r²SCAN+rVV10 predicts that a free-standing (001) film of 5 cation layers cut from monoclinic (P21/c) Hf0.5Zr0.5O2 (Hf and Zr in alternate planes, bare) (remark: not checked against measurements) has a tensile (+) or compressive (−) surface stress along the cell's 5.11 Å axis of 2.92 N/m, a diagonal component of the surface stress tensor perpendicular to the 5.11 Å lattice vector (tension taken as positive) of 4.24 N/m and a magnitude of the surface stress f_xy (x along the 5.11 Å cell edge) of 0.15 N/m.